Computed values

compound, space group, method, main component Vzz of the EFG tensor at Na [×10²¹ V/m²], sodium electric field gradient (EFG) asymmetry parameter, magnitude of the Na quadrupole coupling constant [MHz], highest Na NQR frequency [MHz], main component Vzz of the EFG tensor at Cu [×10²¹ V/m²], copper electric field gradient (EFG) asymmetry parameter
Na2Cu2PuSe4, "C2/m, no. 12", r²SCAN, 0.32, 0.64, 0.815, 0.434, 1.14, 0.67